{"compound": "amorphous WO3 with 4.1 OH per nm² (a model of tungsten's native oxide) versus amorphous Si3N4 with 4.3 NH2 and 4.3 NH per nm²", "system": "initial uptake of bis(acetylacetonato)dioxomolybdenum with no inhibitor, precursor at 10 Pa", "method": "transition-state theory on optB88-vdW//r²SCAN+rVV10 (no better than guessing on published processes)", "remark": "r2SCAN+rVV10 missed its lab check on sticking probabilities; first steps on ideal surfaces, not a film's selectivity; one patch of a glass that a learned potential made; the limits are for a further step that takes 1 s or no time; the slab has a lower form; this approach missed its lab check on selectivity; uptake on Si3N4 may be too low; uptake on oxidised W is rough", "lower limit of log10 of the uptake rate on oxidised W over that on Si3N4 (150 °C)": -10.2, "lower limit of log10 of the uptake rate on oxidised W over that on Si3N4 (250 °C)": -9.2, "lower limit of log10 of the uptake rate on oxidised W over that on Si3N4 (350 °C)": -8.0, "upper limit of log10 of the uptake rate on oxidised W over that on Si3N4 (150 °C)": 0.1, "upper limit of log10 of the uptake rate on oxidised W over that on Si3N4 (250 °C)": -0.6, "upper limit of log10 of the uptake rate on oxidised W over that on Si3N4 (350 °C)": -0.8}